Calculated properties

PBE+rVV10L run on Mo₆NiPt (P4/mmm, tetragonal) finished: density of states within about 0.2 eV of the Fermi energy = 0.847 states/eV per atom
r2SCAN+rVV10 run on C₂FeO₆Zn (R-3, rhombohedral) finished: ΔHf = -1.5 eV atom⁻¹
MACE-MPA-0 (machine-learned potential) run on W3MoC4 (Amm2), +0.75% uniaxial strain along [100] finished: atomic volume = 10 Å³ per atom
PW91 run on AlSb (Pmmn) finished: density of states within about 0.4 eV of the Fermi energy = 0.481 states/eV per atom
DFT (LDA) run on ClPW (P-6m2, hexagonal), at p = 0.5 GPa finished: atomic volume = 16 Å³ per atom
DFT-PBEsol run on BiInSb4Te9, sheet, -0.8% biaxial strain in its plane finished: CBM effective mass = 0.50 m_e
rev-vdW-DF2 run on S₂Se₂SnV (P3m1, trigonal) finished: lattice parameter a = 3.577 Å, unit cell dimension c = 11.80 Å, calculated density = 4.975 g/cm^3, mean nearest-neighbour (NN) spacing = 2.530 Å
DFT-PBEsol run on Mg₅S₄Se₄Zn₃ (Cm, monoclinic) finished: calculated band gap Eg = 1.8 eV